First-principles data

Crystal	Symmetry	System	Theory	Result
Li-Al compound Li3Al2	R-3m	Pb on the Al site, 1 in 14	PBEsol	average DOS within approximately ±0.4 eV of the Fermi level 0.186 states/eV per atom
Nb-W-Al compound NbWAl6	P4/mmm	-	PBEsol	elastic modulus C33 285.4 GPa; elastic modulus C44 107.2 GPa; Poisson's ratio (Voigt–Reuss–Hill average) 0.238